Computed values

* rhombohedral NiFeBi2O6 [R3, no. 146], +0.75% [0001] uniaxial strain: SevenNet-l3i5 (machine-learned potential) average volume per atom 12.8 A^3/atom
* monoclinic PdLi2O2 [C2/c, no. 15]: MACE-MPA-0 (machine-learned potential) energy difference ΔE with respect to the Immm ordered configuration 265.5 meV/atom
* WBiF [P-6m2], at 1 GPa: rev-vdW-DF2 lattice parameter a 3.094 Å, c-axis lattice parameter 13.46 Å, ρ_calc 12.26 g cm⁻³, mean NN distance 2.644 Å, mean bond length between the Bi site and its 9 nearest neighbours 3.042 Å
* trigonal Ga3As2P [P3m1, no. 156]: DFT (LDA) ΔH_f -0.34 eV atom⁻¹